Relaxed structures from a DFT study of Cu substituting for Ti at the Σ13 (510)[001] symmetric tilt grain boundary in rock-salt TiN

They can include metastable forms and reference structures, such as a clean host or a free molecule. Learned potentials proposed many of the starting structures, and made any amorphous part.

A periodic cell (CuN116Ti115), relaxed in r2SCAN with the first 24 atoms held:
232
Lattice="8.4644 0 0 4.2322 10.79 0 0 0 26.5496" pbc="T T T"
Ti 3.174 7.291 0.966
Ti 7.406 7.291 0.966
N 5.29 7.419 0.962
N 9.522 7.419 0.962
N 3.174 5.311 1.123
N 7.406 5.311 1.123
Ti 5.29 5.276 1.252
Ti 9.522 5.276 1.252
N 5.29 3.239 1.567
N 9.522 3.239 1.567
Ti 3.174 3.274 1.737
Ti 7.406 3.274 1.737
Ti 5.29 3.274 24.813
Ti 9.522 3.274 24.813
N 3.174 3.239 24.982
N 7.406 3.239 24.982
Ti 3.174 5.276 25.298
Ti 7.406 5.276 25.298
N 5.29 5.311 25.427
N 9.522 5.311 25.427
Ti 5.29 7.291 25.583
Ti 9.522 7.291 25.583
N 3.174 7.419 25.588
N 7.406 7.419 25.588
N 3.175 1.22 2.021
N 7.407 1.221 2.016
Ti 1.055 1.254 2.187
Ti 5.293 1.254 2.187
N 5.291 10 2.494
N 9.524 10 2.495
Ti 7.407 10.056 2.609
Ti 11.64 10.058 2.611
N 3.175 7.92 2.923
N 7.407 7.918 2.923
Ti 5.291 7.973 2.871
Ti 9.523 7.974 2.87
Ti 3.175 5.801 3.328
N 5.291 5.796 3.285
Ti 7.407 5.803 3.336
N 9.523 5.796 3.286
N 3.174 3.72 3.679
Ti 5.293 3.734 3.722
N 7.406 3.725 3.697
Ti 9.52 3.733 3.723
N 1.058 1.656 4.135
N 5.292 1.657 4.134
Ti 3.175 1.671 4.172
Ti 7.406 1.674 4.167
Ti 5.291 10.373 4.602
N 7.407 10.379 4.573
Ti 9.523 10.374 4.602
N 11.639 10.382 4.575
N 5.291 8.305 4.996
Ti 7.408 8.29 4.961
N 9.524 8.305 4.996
Ti 11.64 8.29 4.961
N 3.175 6.227 5.402
Ti 5.288 6.215 5.358
N 7.407 6.227 5.411
Ti 9.526 6.214 5.358
Ti 3.174 4.145 5.734
Ti 7.408 4.149 5.777
N 5.289 4.159 5.812
N 9.525 4.159 5.812
Ti 1.058 2.091 6.19
N 3.175 2.085 6.228
Ti 5.291 2.091 6.19
N 7.407 2.087 6.232
N 1.06 0.001 6.638
N 5.29 0.001 6.638
Ti 7.408 0.003 6.644
Ti 7.407 10.784 6.647
N 7.408 8.705 7.039
N 11.64 8.708 7.041
Ti 5.287 8.702 7.088
Ti 9.528 8.702 7.089
Ti 3.175 6.645 7.515
N 5.289 6.632 7.456
Ti 7.408 6.643 7.51
N 9.525 6.632 7.456
N 3.175 4.547 7.78
Ti 5.288 4.584 7.938
N 7.407 4.565 7.87
Ti 9.527 4.584 7.937
N 1.062 2.493 8.284
Ti 3.176 2.483 8.293
N 5.289 2.493 8.284
Ti 7.406 2.506 8.327
Ti 1.061 0.43 8.668
N 3.175 0.409 8.693
Ti 5.29 0.43 8.668
N 7.408 0.434 8.7
N 5.288 9.13 9.136
Ti 7.409 9.13 9.1
N 9.528 9.13 9.136
Ti 11.64 9.167 9.092
Ti 5.264 7.034 9.538
Ti 9.552 7.036 9.538
N 3.176 7.108 9.575
N 7.407 7.069 9.573
Cu 3.171 4.824 9.78
Ti 7.408 4.979 9.937
N 5.314 5.017 10.006
N 9.502 5.017 10.006
N 3.176 2.79 10.41
Ti 5.268 2.824 10.411
Ti 9.547 2.824 10.411
N 7.407 2.878 10.36
Ti 3.175 0.693 10.654
Ti 7.407 0.742 10.668
N 1.066 0.792 10.783
N 5.284 0.792 10.783
Ti 5.279 9.528 11.076
Ti 9.538 9.527 11.076
N 7.407 9.553 11.259
N 11.639 9.566 11.253
Ti 3.176 7.514 11.512
Ti 7.408 7.518 11.52
N 5.288 7.556 11.686
N 9.526 7.556 11.688
Ti 5.312 5.533 11.988
Ti 9.503 5.533 11.989
N 7.408 5.494 12.145
N 5.282 3.406 12.307
N 9.534 3.406 12.308
Ti 7.408 3.515 12.308
Ti 3.176 3.605 12.286
N 3.176 5.565 12.312
N 3.175 3.382 14.213
N 7.407 3.382 14.237
Ti 5.285 3.519 14.238
Ti 9.53 3.519 14.238
N 5.296 5.488 14.428
N 9.519 5.488 14.427
Ti 3.176 5.547 14.528
Ti 7.408 5.524 14.548
N 3.176 7.562 14.864
N 7.408 7.558 14.858
Ti 5.294 7.521 15.03
Ti 9.52 7.521 15.03
N 5.291 9.575 15.301
N 9.523 9.575 15.301
Ti 7.408 9.54 15.472
Ti 11.64 9.54 15.472
N 3.175 0.797 15.769
N 7.407 0.797 15.773
Ti 1.058 0.74 15.891
Ti 5.292 0.739 15.89
Ti 3.174 2.828 16.137
Ti 7.408 2.829 16.148
N 5.291 2.88 16.195
N 9.523 2.88 16.195
N 3.175 4.995 16.571
Ti 5.284 4.994 16.624
N 7.407 4.999 16.566
Ti 9.531 4.994 16.624
Ti 3.176 7.054 17.022
N 5.292 7.072 16.984
Ti 7.407 7.057 17.018
N 9.523 7.072 16.984
N 7.407 9.141 17.416
N 11.639 9.141 17.416
Ti 5.291 9.124 17.45
Ti 9.524 9.124 17.45
N 1.06 0.416 17.853
Ti 3.175 0.431 17.882
N 5.291 0.416 17.853
Ti 7.407 0.431 17.883
Ti 1.058 2.502 18.236
Ti 5.291 2.502 18.236
N 3.175 2.491 18.27
N 7.407 2.491 18.273
Ti 3.175 4.571 18.639
Ti 7.407 4.574 18.637
N 5.291 4.568 18.691
N 9.523 4.568 18.691
N 3.175 6.637 19.101
N 7.407 6.637 19.1
Ti 5.292 6.651 19.056
Ti 9.523 6.651 19.056
N 5.291 8.713 19.511
Ti 7.407 8.715 19.47
N 9.523 8.713 19.511
Ti 11.639 8.715 19.471
Ti 1.059 0.005 19.916
N 3.175 0.006 19.915
Ti 5.291 0.005 19.915
N 7.407 0.005 19.916
N 1.059 2.087 20.322
N 5.291 2.087 20.322
Ti 3.175 2.084 20.364
Ti 7.407 2.085 20.361
N 3.175 4.16 20.74
N 7.407 4.161 20.738
Ti 5.29 4.148 20.779
Ti 9.523 4.148 20.779
N 5.291 6.23 21.146
N 9.523 6.23 21.146
Ti 3.175 6.224 21.196
Ti 7.407 6.224 21.197
Ti 5.291 8.297 21.595
N 7.407 8.309 21.558
Ti 9.523 8.297 21.595
N 11.639 8.309 21.558
Ti 7.407 10.372 21.948
Ti 11.639 10.372 21.949
N 5.29 10.385 21.978
N 9.523 10.385 21.978
Ti 1.059 1.678 22.385
N 3.175 1.658 22.419
Ti 5.29 1.678 22.385
N 7.407 1.659 22.419
Ti 3.174 3.74 22.821
Ti 7.407 3.741 22.821
N 5.29 3.726 22.855
N 9.522 3.726 22.855
Ti 5.29 5.801 23.214
Ti 9.523 5.8 23.214
N 3.175 5.799 23.268
N 7.407 5.799 23.268
N 5.291 7.92 23.63
N 9.523 7.92 23.63
Ti 3.175 7.976 23.681
Ti 7.407 7.975 23.68
Ti 5.291 10.061 23.941
Ti 9.523 10.061 23.941
N 7.407 10.003 24.059
N 11.639 10.003 24.059
Ti 3.174 1.257 24.364
Ti 7.406 1.257 24.364
N 1.058 1.224 24.534
N 5.291 1.224 24.534

A periodic cell (CuN116Ti115), relaxed in r2SCAN with the first 24 atoms held:
232
Lattice="8.4644 0 0 4.2322 10.79 0 0 0 26.5496" pbc="T T T"
Ti 3.174 7.291 0.966
Ti 7.406 7.291 0.966
N 5.29 7.419 0.962
N 9.522 7.419 0.962
N 3.174 5.311 1.123
N 7.406 5.311 1.123
Ti 5.29 5.276 1.252
Ti 9.522 5.276 1.252
N 5.29 3.239 1.567
N 9.522 3.239 1.567
Ti 3.174 3.274 1.737
Ti 7.406 3.274 1.737
Ti 5.29 3.274 24.813
Ti 9.522 3.274 24.813
N 3.174 3.239 24.982
N 7.406 3.239 24.982
Ti 3.174 5.276 25.298
Ti 7.406 5.276 25.298
N 5.29 5.311 25.427
N 9.522 5.311 25.427
Ti 5.29 7.291 25.583
Ti 9.522 7.291 25.583
N 3.174 7.419 25.588
N 7.406 7.419 25.588
N 3.177 1.22 2.021
N 7.405 1.22 2.021
Ti 1.058 1.252 2.191
Ti 5.29 1.256 2.197
N 5.291 9.997 2.499
N 9.523 10.001 2.507
Ti 7.41 10.056 2.623
Ti 11.636 10.056 2.623
N 3.174 7.917 2.929
N 7.407 7.918 2.929
Ti 5.291 7.975 2.878
Ti 9.522 7.968 2.874
Ti 3.174 5.801 3.341
N 5.29 5.797 3.293
Ti 7.406 5.801 3.341
N 9.522 5.798 3.292
N 3.174 3.724 3.699
Ti 5.291 3.738 3.737
N 7.406 3.724 3.699
Ti 9.522 3.737 3.727
N 1.058 1.652 4.123
N 5.29 1.657 4.144
Ti 3.176 1.676 4.169
Ti 7.405 1.675 4.169
Ti 5.29 10.369 4.61
N 7.406 10.382 4.584
Ti 9.523 10.369 4.623
N 11.639 10.382 4.584
N 5.291 8.304 5.005
Ti 7.405 8.292 4.972
N 9.523 8.305 5.004
Ti 11.64 8.293 4.972
N 3.175 6.225 5.417
Ti 5.291 6.218 5.379
N 7.407 6.225 5.416
Ti 9.523 6.22 5.374
Ti 3.173 4.139 5.783
Ti 7.408 4.14 5.784
N 5.29 4.155 5.827
N 9.523 4.157 5.821
Ti 1.059 2.078 6.15
N 3.174 2.083 6.242
Ti 5.29 2.082 6.202
N 7.407 2.083 6.242
Ti 3.165 0.009 6.648
Ti 7.417 0.009 6.647
N 1.058 0.008 6.671
N 5.29 0.014 6.652
Ti 5.291 8.708 7.098
N 7.406 8.714 7.056
Ti 9.523 8.733 7.098
N 11.639 8.713 7.056
Ti 3.172 6.648 7.518
N 5.291 6.629 7.467
Ti 7.41 6.649 7.518
N 9.523 6.631 7.462
N 3.172 4.56 7.877
Ti 5.29 4.565 7.941
N 7.409 4.56 7.877
Ti 9.524 4.528 7.974
N 1.059 2.484 8.221
N 5.291 2.484 8.29
Ti 3.115 2.51 8.372
Ti 7.466 2.509 8.372
N 3.164 0.421 8.73
Ti 5.292 0.422 8.688
N 7.418 0.421 8.731
Ti 1.057 0.502 8.743
Ti 7.398 9.122 9.12
Ti 11.648 9.123 9.12
N 9.523 9.159 9.146
N 5.291 9.133 9.168
Ti 5.291 7.036 9.544
Ti 9.525 7.104 9.521
N 3.177 7.052 9.586
N 7.407 7.052 9.586
Ti 3.126 4.941 9.948
Ti 7.457 4.941 9.948
N 5.291 4.982 9.999
N 9.523 5.074 9.961
N 3.233 2.877 10.334
N 7.348 2.877 10.333
Ti 5.291 2.8 10.432
Ti 3.148 0.75 10.719
Ti 7.435 0.75 10.72
N 1.059 0.686 10.766
N 5.29 0.794 10.792
Ti 5.292 9.483 11.143
Ti 9.524 9.533 11.094
N 7.414 9.551 11.252
N 11.631 9.551 11.252
Ti 3.159 7.492 11.535
Ti 7.425 7.492 11.534
N 5.29 7.503 11.731
N 9.523 7.522 11.696
Ti 9.524 5.442 11.981
Ti 5.291 5.482 12.008
N 3.165 5.431 12.132
N 7.418 5.431 12.132
N 5.291 3.333 12.314
Ti 3.112 3.417 12.288
Ti 7.47 3.417 12.288
N 9.523 3.425 12.304
Cu 1.058 1.427 12.526
N 3.185 3.391 14.237
N 7.397 3.391 14.237
Ti 5.291 3.503 14.228
Ti 9.524 3.403 14.255
N 5.291 5.465 14.387
N 9.523 5.471 14.409
Ti 3.137 5.5 14.501
Ti 7.445 5.5 14.5
N 3.176 7.542 14.825
N 7.407 7.543 14.826
Ti 5.291 7.51 14.994
Ti 9.523 7.514 15.002
N 5.29 9.551 15.289
N 9.523 9.571 15.273
Ti 7.41 9.539 15.438
Ti 11.637 9.539 15.437
Ti 1.059 0.745 15.73
N 3.186 0.792 15.768
N 7.395 0.792 15.769
Ti 5.29 0.726 15.878
Ti 3.19 2.819 16.143
Ti 7.391 2.819 16.143
N 5.291 2.871 16.184
N 9.523 2.87 16.209
N 3.173 4.995 16.549
N 7.408 4.995 16.549
Ti 5.291 4.996 16.606
Ti 9.523 4.997 16.601
Ti 3.182 7.052 16.994
N 5.291 7.069 16.957
Ti 7.4 7.052 16.994
N 9.523 7.068 16.96
Ti 5.291 9.128 17.42
N 7.407 9.136 17.389
Ti 9.523 9.115 17.425
N 11.639 9.136 17.389
N 1.059 0.412 17.81
N 5.291 0.407 17.835
Ti 3.146 0.418 17.862
Ti 7.436 0.418 17.862
Ti 1.059 2.488 18.213
Ti 5.289 2.497 18.224
N 3.174 2.483 18.264
N 7.407 2.483 18.264
Ti 3.169 4.569 18.627
Ti 7.413 4.569 18.628
N 5.291 4.564 18.674
N 9.522 4.56 18.676
Ti 5.291 6.645 19.032
Ti 9.523 6.648 19.035
N 3.175 6.633 19.08
N 7.407 6.633 19.08
N 5.291 8.709 19.49
Ti 7.408 8.712 19.451
N 9.523 8.709 19.494
Ti 11.638 8.712 19.45
N 3.173 0.001 19.898
Ti 5.291 -0.001 19.902
N 7.407 0.001 19.898
Ti 5.291 10.787 19.917
N 1.058 2.08 20.309
N 5.291 2.082 20.31
Ti 3.175 2.08 20.351
Ti 7.405 2.08 20.35
N 3.174 4.157 20.727
N 7.407 4.157 20.727
Ti 5.29 4.146 20.764
Ti 9.522 4.144 20.77
N 5.291 6.226 21.134
N 9.523 6.226 21.133
Ti 3.174 6.222 21.184
Ti 7.407 6.222 21.184
N 7.407 8.305 21.545
N 11.639 8.305 21.545
Ti 5.291 8.291 21.582
Ti 9.523 8.29 21.583
Ti 7.407 10.368 21.93
Ti 11.638 10.368 21.93
N 5.29 10.38 21.97
N 9.522 10.381 21.966
Ti 1.058 1.676 22.375
N 3.174 1.656 22.409
Ti 5.29 1.677 22.376
N 7.406 1.656 22.409
Ti 3.175 3.742 22.811
N 5.29 3.725 22.849
Ti 7.405 3.741 22.811
N 9.522 3.725 22.852
Ti 5.29 5.799 23.211
Ti 9.523 5.801 23.207
N 3.174 5.798 23.261
N 7.407 5.798 23.261
N 5.29 7.918 23.624
N 9.523 7.918 23.623
Ti 3.175 7.97 23.674
Ti 7.406 7.97 23.674
Ti 5.29 10.059 23.926
Ti 9.523 10.059 23.927
N 7.407 10.002 24.046
N 11.639 10.002 24.046
Ti 3.174 1.256 24.354
Ti 7.406 1.256 24.354
N 1.058 1.223 24.526
N 5.29 1.222 24.523

A periodic cell (CuN116Ti115), relaxed in r2SCAN with the first 24 atoms held:
232
Lattice="8.4644 0 0 4.2322 10.79 0 0 0 26.5496" pbc="T T T"
Ti 3.174 7.291 0.966
Ti 7.406 7.291 0.966
N 5.29 7.419 0.962
N 9.522 7.419 0.962
N 3.174 5.311 1.123
N 7.406 5.311 1.123
Ti 5.29 5.276 1.252
Ti 9.522 5.276 1.252
N 5.29 3.239 1.567
N 9.522 3.239 1.567
Ti 3.174 3.274 1.737
Ti 7.406 3.274 1.737
Ti 5.29 3.274 24.813
Ti 9.522 3.274 24.813
N 3.174 3.239 24.982
N 7.406 3.239 24.982
Ti 3.174 5.276 25.298
Ti 7.406 5.276 25.298
N 5.29 5.311 25.427
N 9.522 5.311 25.427
Ti 5.29 7.291 25.583
Ti 9.522 7.291 25.583
N 3.174 7.419 25.588
N 7.406 7.419 25.588
N 3.175 1.22 2.005
N 7.406 1.22 2.005
Ti 1.058 1.252 2.174
Ti 5.29 1.252 2.176
N 5.291 9.999 2.481
N 9.523 10 2.482
Ti 7.408 10.057 2.597
Ti 11.638 10.057 2.597
N 3.175 7.915 2.917
N 7.406 7.916 2.917
Ti 5.29 7.977 2.865
Ti 9.523 7.974 2.869
Ti 3.176 5.794 3.321
N 5.29 5.795 3.28
Ti 7.404 5.795 3.322
N 9.522 5.793 3.274
N 3.175 3.72 3.688
Ti 5.29 3.735 3.726
N 7.405 3.72 3.688
Ti 9.522 3.736 3.734
N 1.058 1.65 4.115
N 5.29 1.652 4.122
Ti 3.175 1.669 4.15
Ti 7.405 1.669 4.15
Ti 5.29 10.367 4.593
N 7.407 10.377 4.564
Ti 9.523 10.365 4.595
N 11.638 10.377 4.564
Ti 7.404 8.289 4.946
Ti 11.641 8.289 4.947
N 5.291 8.303 4.985
N 9.523 8.304 4.982
Ti 5.29 6.22 5.346
Ti 9.522 6.224 5.342
N 3.175 6.224 5.396
N 7.407 6.224 5.395
Ti 3.183 4.144 5.761
Ti 7.397 4.144 5.761
N 9.523 4.146 5.774
N 5.29 4.151 5.804
Ti 1.058 2.07 6.163
N 3.174 2.079 6.217
Ti 5.29 2.07 6.176
N 7.407 2.079 6.217
N 5.291 -0.001 6.626
N 5.29 10.787 6.622
Ti 7.405 10.785 6.631
Ti 11.64 10.785 6.63
N 7.408 8.702 7.029
N 11.637 8.702 7.029
Ti 5.292 8.703 7.076
Ti 9.522 8.715 7.062
N 5.29 6.625 7.441
N 9.522 6.627 7.441
Ti 3.173 6.641 7.492
Ti 7.409 6.642 7.493
Ti 9.522 4.534 7.822
N 3.173 4.561 7.85
N 7.408 4.561 7.85
Ti 5.291 4.561 7.905
N 1.058 2.481 8.257
Ti 3.178 2.497 8.304
N 5.29 2.493 8.271
Ti 7.403 2.497 8.304
Ti 1.058 0.433 8.648
N 3.174 0.407 8.685
Ti 5.291 0.447 8.653
N 7.408 0.407 8.685
N 5.291 9.129 9.122
Ti 7.418 9.118 9.089
N 9.522 9.127 9.12
Ti 11.627 9.117 9.089
Ti 5.289 7.031 9.525
Ti 9.524 6.971 9.541
N 3.171 7.061 9.556
N 7.41 7.062 9.556
N 9.523 4.945 9.87
Ti 3.102 4.99 9.917
Ti 7.479 4.989 9.917
N 5.291 4.998 9.981
Ti 5.291 2.837 10.415
N 3.173 2.877 10.356
N 7.408 2.877 10.356
Ti 9.522 2.887 10.408
Ti 3.152 0.727 10.642
Ti 7.429 0.727 10.642
N 1.058 0.781 10.739
N 5.29 0.814 10.767
Ti 9.523 9.563 11.05
Ti 5.291 9.516 11.06
N 7.41 9.572 11.235
N 11.634 9.572 11.233
Ti 3.169 7.512 11.498
Ti 7.412 7.512 11.497
N 9.522 7.614 11.571
N 5.29 7.54 11.683
Ti 5.291 5.538 11.982
N 3.21 5.469 12.095
N 7.372 5.469 12.094
N 9.523 3.256 12.335
N 5.291 3.393 12.313
Ti 3.119 3.556 12.302
Ti 7.462 3.556 12.302
Cu 9.521 6.15 12.753
N 3.176 3.411 14.241
N 7.405 3.411 14.241
Ti 5.29 3.531 14.232
Ti 9.523 3.508 14.235
N 5.29 5.5 14.426
Ti 3.192 5.529 14.585
Ti 7.39 5.528 14.586
N 9.522 5.462 14.553
N 3.177 7.563 14.899
N 7.404 7.563 14.9
Ti 5.29 7.522 15.051
Ti 9.522 7.546 15.076
N 5.29 9.58 15.317
N 9.522 9.58 15.317
Ti 7.402 9.544 15.49
Ti 11.644 9.544 15.49
N 3.173 0.802 15.78
N 7.406 0.802 15.78
Ti 1.058 0.748 15.902
Ti 5.29 0.744 15.903
Ti 3.171 2.827 16.148
Ti 7.409 2.827 16.148
N 5.29 2.887 16.199
N 9.522 2.884 16.203
N 3.176 5.003 16.584
Ti 5.29 4.996 16.641
N 7.404 5.003 16.584
Ti 9.522 4.99 16.66
Ti 3.171 7.067 17.046
N 5.291 7.075 17.002
Ti 7.409 7.067 17.046
N 9.523 7.074 17.017
N 7.405 9.149 17.434
N 11.639 9.149 17.434
Ti 5.29 9.128 17.468
Ti 9.523 9.134 17.474
N 1.058 0.421 17.864
Ti 3.175 0.435 17.895
N 5.291 0.424 17.865
Ti 7.406 0.435 17.895
Ti 1.058 2.507 18.248
Ti 5.29 2.506 18.247
N 3.174 2.495 18.279
N 7.406 2.495 18.279
Ti 3.181 4.576 18.652
N 5.29 4.571 18.705
Ti 7.4 4.576 18.652
N 9.522 4.57 18.712
N 3.175 6.641 19.119
N 7.405 6.641 19.119
Ti 5.291 6.655 19.073
Ti 9.523 6.654 19.079
N 5.29 8.718 19.525
Ti 7.404 8.72 19.486
N 9.522 8.717 19.527
Ti 11.641 8.72 19.486
Ti 1.058 0.009 19.928
N 3.174 0.01 19.927
Ti 5.29 0.009 19.925
N 7.406 0.01 19.927
N 1.058 2.088 20.332
N 5.29 2.09 20.331
Ti 3.175 2.087 20.373
Ti 7.405 2.087 20.373
N 3.175 4.162 20.748
N 7.406 4.162 20.748
Ti 5.29 4.15 20.79
Ti 9.522 4.15 20.785
Ti 3.175 6.226 21.206
N 5.29 6.233 21.157
Ti 7.406 6.226 21.206
N 9.523 6.232 21.16
Ti 5.29 8.301 21.605
N 7.407 8.312 21.569
Ti 9.523 8.301 21.605
N 11.639 8.312 21.569
N 5.29 10.388 21.988
Ti 7.406 10.376 21.96
N 9.522 10.388 21.988
Ti 11.639 10.376 21.96
Ti 1.058 1.679 22.393
N 3.174 1.66 22.427
Ti 5.29 1.68 22.393
N 7.406 1.66 22.427
Ti 3.174 3.74 22.827
Ti 7.406 3.74 22.827
N 5.29 3.728 22.859
N 9.522 3.727 22.859
Ti 5.29 5.801 23.22
Ti 9.523 5.801 23.221
N 3.174 5.8 23.274
N 7.407 5.799 23.274
N 5.29 7.922 23.636
N 9.522 7.922 23.636
Ti 3.174 7.98 23.686
Ti 7.407 7.98 23.686
Ti 5.29 10.063 23.951
Ti 9.522 10.063 23.952
N 7.407 10.004 24.069
N 11.638 10.004 24.069
Ti 3.173 1.257 24.372
Ti 7.406 1.257 24.372
N 1.058 1.225 24.542
N 5.29 1.225 24.541

A slab (CuN116Ti115), relaxed in r2SCAN with the first 24 atoms held:
232
Lattice="8.4644 0 0 4.2322 10.79 0 0 0 38.02" pbc="T T F"
Ti 5.29 3.274 17.251
Ti 9.522 3.274 17.251
N 3.174 3.238 17.423
N 7.406 3.238 17.423
Ti 3.174 5.272 17.746
Ti 7.406 5.272 17.746
N 5.29 5.307 17.882
N 9.522 5.307 17.882
Ti 5.29 7.287 18.041
Ti 9.522 7.287 18.041
N 3.174 7.418 18.047
N 7.406 7.418 18.047
Ti 3.174 7.287 19.978
Ti 7.406 7.287 19.978
N 5.29 7.418 19.972
N 9.522 7.418 19.972
N 3.174 5.307 20.137
N 7.406 5.307 20.137
Ti 5.29 5.272 20.273
Ti 9.522 5.272 20.273
N 5.29 3.238 20.596
N 9.522 3.238 20.596
Ti 3.174 3.274 20.768
Ti 7.406 3.274 20.768
N 3.175 3.522 6.509
N 7.407 3.522 6.509
Ti 5.292 3.597 6.67
Ti 9.523 3.597 6.67
N 5.291 5.491 6.953
N 9.523 5.491 6.953
Ti 3.175 5.469 7.142
Ti 7.407 5.469 7.142
N 3.175 7.524 7.371
N 7.407 7.524 7.371
Ti 5.291 7.485 7.55
Ti 9.523 7.485 7.55
N 5.29 9.545 7.756
N 9.523 9.545 7.756
Ti 7.407 9.51 7.935
Ti 11.64 9.511 7.935
N 3.174 0.773 8.167
N 7.406 0.773 8.167
Ti 1.058 0.721 8.309
Ti 5.291 0.721 8.309
Ti 3.174 2.771 8.466
Ti 7.407 2.771 8.467
N 5.29 2.895 8.526
N 9.523 2.895 8.526
N 3.175 4.984 9.043
N 7.407 4.984 9.043
Ti 5.291 4.984 9.091
Ti 9.523 4.984 9.091
Ti 3.175 7.078 9.528
N 5.291 7.059 9.483
Ti 7.407 7.078 9.528
N 9.524 7.059 9.483
Ti 5.291 9.125 9.913
N 7.407 9.144 9.88
Ti 9.523 9.125 9.913
N 11.639 9.144 9.88
N 1.059 0.419 10.277
Ti 3.175 0.427 10.313
N 5.291 0.419 10.277
Ti 7.407 0.427 10.313
Ti 1.058 2.51 10.607
Ti 5.29 2.51 10.607
N 3.174 2.491 10.662
N 7.407 2.491 10.662
Ti 3.175 4.558 11.087
N 5.291 4.556 11.148
Ti 7.407 4.558 11.086
N 9.523 4.556 11.148
Ti 5.291 6.64 11.529
Ti 9.523 6.64 11.529
N 3.175 6.629 11.576
N 7.407 6.629 11.576
Ti 7.407 8.717 11.927
Ti 11.639 8.717 11.927
N 5.291 8.712 11.97
N 9.523 8.712 11.97
N 3.174 0.009 12.348
N 7.407 0.009 12.348
Ti 1.058 0.015 12.355
Ti 5.29 0.015 12.355
N 1.058 2.088 12.734
N 5.291 2.088 12.734
Ti 3.174 2.08 12.797
Ti 7.406 2.08 12.797
Ti 5.29 4.133 13.227
Ti 9.522 4.133 13.227
N 3.174 4.155 13.179
N 7.407 4.155 13.179
Ti 3.174 6.221 13.648
N 5.291 6.223 13.606
Ti 7.407 6.221 13.648
N 9.523 6.223 13.606
N 7.407 8.307 14.016
N 11.639 8.307 14.016
Ti 5.291 8.299 14.05
Ti 9.523 8.299 14.05
N 5.29 10.386 14.417
Ti 7.406 10.374 14.385
N 9.522 10.386 14.417
Ti 11.639 10.374 14.385
Ti 1.058 1.675 14.823
N 3.174 1.659 14.848
Ti 5.29 1.675 14.823
N 7.406 1.659 14.848
Ti 3.174 3.738 15.257
N 5.29 3.724 15.299
Ti 7.406 3.738 15.257
N 9.522 3.724 15.299
N 3.174 5.797 15.722
Ti 5.29 5.8 15.668
N 7.407 5.797 15.722
Ti 9.523 5.799 15.668
N 5.291 7.92 16.087
N 9.523 7.92 16.087
Ti 3.175 7.978 16.139
Ti 7.407 7.978 16.139
Ti 5.29 10.065 16.381
Ti 9.522 10.065 16.381
N 7.407 10.006 16.5
N 11.639 10.006 16.5
Ti 3.173 1.26 16.796
Ti 7.406 1.26 16.796
N 1.059 1.226 16.972
N 5.291 1.226 16.972
N 3.174 1.226 21.057
N 7.406 1.226 21.054
Ti 1.056 1.259 21.222
Ti 5.289 1.26 21.222
N 5.29 10.004 21.516
N 9.522 10.004 21.516
Ti 7.406 10.059 21.636
Ti 11.637 10.062 21.637
N 3.174 7.92 21.934
N 7.406 7.919 21.933
Ti 5.29 7.978 21.881
Ti 9.522 7.978 21.881
N 5.29 5.796 22.3
N 9.521 5.796 22.3
Ti 3.173 5.804 22.353
Ti 7.405 5.806 22.352
N 3.173 3.727 22.722
Ti 5.29 3.733 22.75
N 7.405 3.727 22.724
Ti 9.521 3.733 22.751
N 1.056 1.658 23.166
Ti 3.173 1.678 23.216
N 5.29 1.659 23.167
Ti 7.405 1.676 23.207
Ti 5.288 10.376 23.623
N 7.405 10.384 23.604
Ti 9.523 10.375 23.624
N 11.637 10.386 23.607
N 5.289 8.307 24.006
Ti 7.405 8.295 23.97
N 9.522 8.307 24.006
Ti 11.638 8.295 23.971
N 3.173 6.227 24.413
Ti 5.29 6.217 24.38
N 7.405 6.226 24.416
Ti 9.52 6.217 24.38
Ti 3.173 4.148 24.797
Ti 7.404 4.148 24.795
N 5.288 4.154 24.844
N 9.522 4.154 24.844
Ti 1.048 2.083 25.214
Ti 5.297 2.084 25.218
N 3.172 2.086 25.26
N 7.405 2.09 25.282
N 1.057 0.013 25.671
Ti 3.173 0.005 25.677
N 5.288 0.013 25.67
Ti 7.405 0.003 25.681
Ti 5.288 8.721 26.096
N 7.405 8.707 26.052
Ti 9.522 8.722 26.096
N 11.637 8.71 26.051
Ti 3.172 6.648 26.49
N 5.287 6.626 26.451
Ti 7.406 6.64 26.502
N 9.522 6.626 26.453
N 3.172 4.56 26.883
N 7.405 4.564 26.878
Ti 5.279 4.548 26.957
Ti 9.531 4.543 26.956
Ti 3.17 2.493 27.309
N 1.056 2.496 27.361
N 5.288 2.495 27.363
Ti 7.407 2.514 27.379
N 3.173 0.412 27.735
N 7.405 0.424 27.74
Ti 1.051 0.455 27.708
Ti 5.294 0.451 27.708
Ti 7.404 9.123 28.11
Ti 11.637 9.134 28.109
N 5.289 9.152 28.14
N 9.52 9.15 28.14
N 3.173 7.057 28.543
Ti 5.293 7.068 28.507
N 7.406 7.065 28.543
Ti 9.517 7.066 28.51
Ti 7.404 4.996 28.937
Ti 3.17 4.942 28.961
N 5.278 4.974 29.003
N 9.531 4.969 29.007
N 3.166 2.841 29.423
N 7.402 2.906 29.498
Ti 1.105 2.807 29.641
Ti 5.241 2.798 29.604
Ti 3.172 0.746 29.698
Ti 7.405 0.723 29.704
N 5.284 0.793 29.85
N 1.061 0.794 29.853
Ti 5.299 9.525 30.08
Ti 9.512 9.526 30.08
N 7.406 9.548 30.265
N 11.636 9.569 30.273
Ti 3.173 7.539 30.46
Ti 7.408 7.502 30.474
N 5.288 7.518 30.647
N 9.519 7.512 30.647
Ti 9.622 5.449 30.916
Ti 5.201 5.471 30.905
N 7.396 5.515 31.066
N 3.166 5.578 31.055
Cu 3.334 3.601 31.4
Ti 7.388 3.65 31.363
N 5.411 3.515 31.486
N 9.372 3.521 31.469
